Al(C2H5)3(ads) → Al(C2H5)2(ads) + C2H5(ads) on θ-CuAl2(001) (Al termination, acetylacetonate precoverage 2.2 nm⁻²), 1.83 nm² cell, acac: acetylacetonate
functional: rev-vdW-DF2
remark: this method missed its lab check on clean surfaces' barriers; the layer has a lower arrangement that the search missed; the surface itself rearranges; the layer rearranges into a higher form than its reference, and a lower one may exist; only an estimate, as no saddle converged; it binds differently on the clean surface; the clean surface's cell may differ in width
transition-state energy relative to that on the clean surface, both referenced to the gas phase: 0.77 eV

reaction CHC* → CH* + C* on Al/Sc-terminated Al3Sc(111) precovered with 13.8 N per nm², surface cell area 1.16 nm²
functional: RPBE//rev-vdW-DF2
remark: the layer has a lower arrangement that the search missed; the barrier may be too high, as the path starts above the reactants' lowest state; the surface itself rearranges; counts from the reactant's rearranged layer; the top may be too high, as its layer is in a higher form than the reactant's; the layer is metastable
transition-state energy relative to that on the clean surface, both referenced to the gas phase: 1.93 eV

the reaction RuCp2* → Ru(cyclo[CCHCHCHCH])(Cp)* + H* on Ru(0001) precovered with 7.5 NH per nm², 1.59 nm² cell
functional: optB88-vdW//rev-vdW-DF2
remark: the same calculation in rev-vdW-DF2 missed its lab check on clean surfaces' barriers; it binds differently on the clean surface
transition-state energy relative to that on the clean surface, both referenced to the gas phase: 0.46 eV

the reaction MoCl5* → MoCl4* + Cl* on Si-terminated Mo3Si(110) precovered with 5.2 I per nm², 1.35 nm² cell
functional: optB88-vdW//rev-vdW-DF2
remark: the same calculation in rev-vdW-DF2 missed its lab check on clean surfaces' barriers; it binds differently on the clean surface
transition-state energy relative to that on the clean surface, both referenced to the gas phase: 2.02 eV

reaction RhCp(CO)2* → Rh(cyclo[CCHCHCHCH])(CO)2* + H* on Rh(111) precovered with 5.7 CO per nm², surface cell area 1.57 nm²
functional: rev-vdW-DF2
remark: this method missed its lab check on clean surfaces' barriers; the barrier may be too high, as the path starts above the reactants' lowest state; the clean surface's value is doubtful; the clean surface's cell may differ in width
transition-state energy relative to that on the clean surface, both referenced to the gas phase: 0.05 eV

reaction Ir(MeCp)(cod)* → Ir(cyclo[C(CH2)CHCHCHCH])(cod)* + H* on Ir(111) precovered with 0.6 (MeCp) per nm², 1.61 nm² cell, cod: 1,5-cyclooctadiene
functional: rev-vdW-DF2
remark: this method missed its lab check on clean surfaces' barriers; it binds differently on the clean surface
transition-state energy relative to that on the clean surface, both referenced to the gas phase: 0.26 eV

the reaction SiH4* → SiH3* + H* on Co/Si-terminated CoSi(100) precovered with 8.5 Cl per nm², 1.17 nm² cell
functional: rev-vdW-DF2
remark: this method missed its lab check on clean surfaces' barriers; the surface itself rearranges; it binds differently on the clean surface; the clean surface's value is doubtful
transition-state energy relative to that on the clean surface, both referenced to the gas phase: 1.62 eV

reaction Mo((CH3)3CN)2(N(CH3)2)2* → Mo(CH3C(CH2)(CH3)N)((CH3)3CN)(N(CH3)2)2* + H* on Mo(110) precovered with 14.3 Zn per nm², surface cell area 1.75 nm²
functional: RPBE//rev-vdW-DF2
remark: it binds differently on the clean surface
transition-state energy relative to that on the clean surface, both referenced to the gas phase: 3.25 eV

reaction AlH3(N(CH3)3)* → AlH3* + N(CH3)3* on Al/Ni-terminated NiAl(110) precovered with 3.2 CH2CHCH2 per nm², surface cell area 0.94 nm²
functional: rev-vdW-DF2
remark: this method missed its lab check on clean surfaces' barriers; only an estimate, as no saddle converged; the clean surface's value is doubtful
transition-state energy relative to that on the clean surface, both referenced to the gas phase: 0.07 eV

reaction (Cp)* → cyclo[CCHCHCHCH]* + H* on Si-terminated CoSi2(111) precovered with 2.0 Co(Cp) per nm², surface cell area 1.49 nm²
functional: optB88-vdW//rev-vdW-DF2
remark: the same calculation in rev-vdW-DF2 missed its lab check on clean surfaces' barriers; the clean surface's cell may differ in width
transition-state energy relative to that on the clean surface, both referenced to the gas phase: -0.11 eV

dissociation of adsorbed SiH4 into adsorbed SiH3 and H on Ni/Si-terminated NiSi(111) at a preadsorbed Si coverage of 2.6 nm⁻², surface cell area 1.16 nm²
functional: r2SCAN+rVV10//rev-vdW-DF2
remark: the same calculation in rev-vdW-DF2 missed its lab check on clean surfaces' barriers; the clean surface's value is doubtful; it binds differently on the clean surface
transition-state energy relative to that on the clean surface, both referenced to the gas phase: 0.17 eV

reaction H2O* + O* → 2 OH* on Si-terminated tetragonal MoSi2(112) precovered with 14.5 O per nm², surface cell area 1.24 nm²
functional: rev-vdW-DF2
remark: this method missed its lab check on clean surfaces' barriers; the layer has a lower arrangement that the search missed; the surface itself rearranges; the layer rearranges into a lower form than its reference; may include a further rebuilding of the surface
transition-state energy relative to that on the clean surface, both referenced to the gas phase: -0.28 eV